DFT results

Q: What does PET-OMAD-S (machine-learned potential) give for Ir2Pt [No. 139]?
A: The formation enthalpy is 0.03 eV per atom.

Task: estimate the LDA result for Ag3BiTe4 [No. 12] (remark: doubtful: it includes the strain energy of another functional's geometry).
Answer: formation enthalpy -0.01 eV per atom

Q: What does SevenNet-l3i5 (machine-learned potential) give for Cu2ZnSiO4 [C2/m]?
A: The formation enthalpy is -1.44 eV per atom.

Q: What does PET-MAD-S 1.6+D3(BJ) (machine-learned potential) give for MgBiSbF8 [No. 8]?
A: The formation enthalpy is -2.90 eV per atom.

Q: What does vdW-DF-cx give for CaMgSe2 [P4/mmm]?
A: The formation enthalpy is -1.77 eV per atom.

Q: What does PBEsol give for ZnSc2GeN4 [No. 6]?
A: The formation enthalpy is -0.93 eV per atom.

Q: What does PBEsol give for HfSiP2 [No. 6]?
A: The formation enthalpy is -0.80 eV per atom.

Q: What does SOGGA give for Y2C [Cmcm]?
A: The formation enthalpy is -0.21 eV per atom.

Q: What does WC give for Ba2YAu5S6 [No. 12] (remark: doubtful: it includes the strain energy of another functional's geometry)?
A: The formation enthalpy is -0.94 eV per atom.

Q: What does r²SCAN give for Pb4STe3 [C2/m]?
A: The formation enthalpy is -0.53 eV per atom.

Q: What does PET-OMat-S (machine-learned potential) give for CaYRh2 [No. 123]?
A: The formation enthalpy is -0.60 eV per atom.

Q: What does PET-OMAD-S (machine-learned potential) give for Sn4SSe2Te [No. 12]?
A: The formation enthalpy is -0.40 eV per atom.

Task: estimate the SevenNet-0 (machine-learned potential) result for CaNiGa2 [Cmcm].
Answer: formation enthalpy -0.52 eV per atom

Q: What does HSE06 give for Sr2RuTlO6 [No. 225] (remark: not the ground state)?
A: The formation enthalpy is -1.66 eV per atom.

Q: What does MACE-MPA-0 (machine-learned potential) give for Al5N2P2As [No. 160]?
A: The formation enthalpy is -0.63 eV per atom.

Task: estimate the vdW-DF-cx result for Na2La2SSe3 [No. 156].
Answer: formation enthalpy -1.86 eV per atom

Q: What does HSE06 give for Co4NiPtGa6 [No. 139]?
A: The formation enthalpy is -0.22 eV per atom.

Task: estimate the r²SCAN result for Ta5NbRu2 [I4/mmm].
Answer: formation enthalpy -0.30 eV per atom

Task: estimate the r2SCAN+rVV10 result for MoNi [No. 129].
Answer: formation enthalpy 0.12 eV per atom

Task: estimate the HSE06 result for Mg2CdSc6In3 [No. 12].
Answer: formation enthalpy -0.38 eV per atom

Task: estimate the PBEsol result for CuHg2GaTeSe2S [P1].
Answer: formation enthalpy -0.29 eV per atom

Task: estimate the HSE06 result for YCoGa5 [P4/mmm].
Answer: formation enthalpy -0.43 eV per atom

Task: estimate the PBEsol result for Au3SnBi2 [No. 139].
Answer: formation enthalpy -0.04 eV per atom

Q: What does r²SCAN give for RuCu3 [No. 47]?
A: The formation enthalpy is 0.22 eV per atom.

Task: estimate the r²SCAN result for Ba3Mg3AsN2H3 [No. 146].
Answer: formation enthalpy -0.67 eV per atom

Q: What does r²SCAN give for KMgCdInSe2S2 [C2]?
A: The formation enthalpy is -1.08 eV per atom.

Task: estimate the PET-OMat-S (machine-learned potential) result for ZrPdGeSi [No. 31].
Answer: formation enthalpy -0.56 eV per atom

Task: estimate the LDA result for Ag2CdSiS2Te2 [No. 42] (remark: doubtful: it includes the strain energy of another functional's geometry).
Answer: formation enthalpy -0.24 eV per atom

Task: estimate the r²SCAN result for CsTlO2 [No. 160].
Answer: formation enthalpy -1.06 eV per atom

Task: estimate the r²SCAN result for Ca6Al2C [No. 12].
Answer: formation enthalpy -0.04 eV per atom

Q: What does PET-OMat-S (machine-learned potential) give for BaAu2Bi2 [No. 11]?
A: The formation enthalpy is -0.52 eV per atom.

Task: estimate the SCAN+rVV10 result for Al4NP3 [No. 38] (remark: doubtful: it includes the strain energy of another functional's geometry).
Answer: formation enthalpy -0.75 eV per atom